{"formula": "Mn5Al2SiB2", "sg": "P4/mbm", "xc": "r2SCAN", "Mn-3d N(E_F) per eV per Mn atom": 0.69, "Al-3p N(E_F) per eV per Al atom": 0.12, "Si-3p N(E_F) per eV per Si atom": 0.061, "B-2p N(E_F) per eV per B atom": 0.068}
{"formula": "V4C3", "sg": "R-3m", "xc": "r2SCAN", "V-3d N(E_F) per eV per V atom": 0.67, "C-2p N(E_F) per eV per C atom": 0.065}